Computed values

harmonic transition-state theory on r2SCAN+rVV10//rev-vdW-DF2 predicts that the reaction SiH3N(CH3)2* → SiH2N(CH3)2* + H* on Ni/Si-terminated NiSi(111) precovered with 8.6 CO per nm² (1.16 nm² cell) (remark: the same calculation in rev-vdW-DF2 missed its lab check on clean surfaces' barriers; the surface itself rearranges; the barrier may be too high, as the path starts above the reactants' lowest state; the layer rearranges into a higher form than its reference, and a lower one may exist; may be too fast, as any rise to the separated fragments isn't counted) has a base-10 logarithm of the forward reaction rate constant in s⁻¹ at 200 °C of 1.9, a base-10 logarithm of the forward reaction rate constant in s⁻¹ at 300 °C of 3.6 and a base-10 logarithm of the forward reaction rate constant in s⁻¹ at 400 °C of 4.8.

rev-vdW-DF2 on r2SCAN+rVV10 geometries predicts that the reaction Si-H + NH3 → Si-NH2 + H2 of one molecule with one Si-H bond in amorphous H12Si108 (a-Si:H, 10 at.% H) (at one 1.5 Å bond picked as typical, with the attacked Si bonded to H at 1.50, Si at 2.35, Si at 2.36 and Si at 2.36 Å, and the leaving H to 1 Si) (remark: barely checked against measurements; a learned potential made the glass; some cells of the glass have a lower form; probably about 0.2 eV too low, to judge by coupled cluster on molecules; the highest of 2 saddles) has a saddle-point energy (isolated molecule + pristine glass taken as zero) of 1.51 eV.